DFT results

- short-circuited TiN(111)/Hf0.5Zr0.5O2(001)/TiN(111) capacitor with a polar Pca2_1 film and Ti-terminated electrodes, 8 cation planes thick, ordered alloy, at +2% biaxial strain, rock-salt TiN strained to fit the film, abrupt single-domain model, polarization counted from cubic fluorite, at the interface that the polarization points away from: r2SCAN+rVV10 (remark: not checked against measurements) density of atomic contacts across the interface between film-side Hf and electrode-side Ti 13.3 per nm², shortest contact distance between film Hf and electrode Ti atoms 2.96 Å, interatomic distance averaged over Hf(film)···Ti(electrode) contacts 3.48 Å